DFT results

Compound & Case & Functional & Remark & Solution energy (taking up rutile SnO2 and giving off monoclinic ZrO2) [eV per Sn] & Vacuum-level offset of the doped film minus that of the undoped film (dopant-side face relative to the opposite face) [eV] \\
\hline
free-standing ZrO$_{2}$ slab (parent phase: monoclinic P21/c, orientation: ($\bar{1}$11), cation layers: 6) & bare film, 1 Zr replaced by Sn per 44 Å², dopants one cation layer below the surface & r²SCAN+rVV10 & not checked against measurements & 0.482 & -0.01 \\